First-principles data

Q: What does r2SCAN give for a (2-1-12) slab of BiCo2O6 (bismuth cobalt oxide) [P-31m]?
A: The specific surface energy is 0.97 J/m^2.

Task: estimate the r²SCAN+rVV10 result for a HfSiSe(0 0 1) slab [P4/nmm].
Answer: specific surface energy 0.36 J/m^2

Q: What does r2SCAN give for a (2 1 1) slab of Au3HfTe4 (gold hafnium telluride) [P-43m]?
A: The specific surface energy is 0.41 J/m^2.

Task: estimate the r2SCAN result for a (2 1 1) slab of Y2InGe2 (yttrium indium germanide) [P4/mbm].
Answer: specific surface energy 0.88 J/m^2

Q: What does r2SCAN give for the (110) surface of NaAg7Cd16Ga8S32 [Cm]?
A: The specific surface energy is 0.36 J/m^2.

Task: estimate the r2SCAN result for a SnGeS2(0 1 2) slab [Pmc2_1].
Answer: specific surface energy 0.25 J/m^2

Q: What does r2SCAN give for a (2 0 1) slab of Ba3La4O9 (barium lanthanum oxide) [Cc]?
A: The specific surface energy is 0.82 J/m^2.

Q: What does r2SCAN give for a La8Ti8Sb7AsO48(10-10) slab [P312] (remark: may be polar)?
A: The specific surface energy is 1.62 J/m^2.

Q: What does r2SCAN give for a (10-11) slab of Ti2Cr3Si (titanium chromium silicide) [P6_3/mmc] (spin polarization neglected)?
A: The specific surface energy is 2.84 J/m^2.

Q: What does r2SCAN give for the (101) surface of K3Au5Pb [Imma]?
A: The specific surface energy is 0.38 J/m^2.

Task: estimate the r2SCAN result for the (311) surface of TiMn15Ni16 [Fm-3m].
Answer: specific surface energy 2.25 J/m^2

Q: What does r2SCAN give for a (4 0 -1) slab of Ca2CdAs2 (calcium cadmium arsenide) [Cm] (remark: may be polar)?
A: The specific surface energy is 0.77 J/m^2.